First-principles data

Crystal; Space group; Method; Remark; Hole eff. mass (directional harmonic avg.) [m_e]
Y2O3; Pbcn; r2SCAN; doubtful; 1.845
Y3AlN4; Pm; r2SCAN+D3(BJ); -; 0.798